formula	space group	system	method	result
Ca3AlN3	P4/mmm	-1% [001] uniaxial strain	HSE06	calculated band gap 0.0 eV
BaCo2Si2	I4/mmm	-	PBEsol	resistivity times mean free path, ρλ (in the basal plane) 28.68 10⁻¹⁶ Ω m²; resistivity times mean free path, ρλ (along c) 17.78 10⁻¹⁶ Ω m²; Poisson's ratio (Hill average) 0.230; longitudinal speed of sound in a polycrystal 5.036 km/s; transverse speed of sound in a polycrystal 2.984 km/s; elastic Debye temperature 375.9 K
ordered In0.5Ga0.5	Fd-3m	-	r²SCAN	formation energy 0.2 eV/atom
LaNbO4	I41/a	+1.5% uniaxial strain along [001]	PBEsol	energy relative to the unstrained cell 1.218 meV/atom; uniaxial stress, positive in tension 1.873 GPa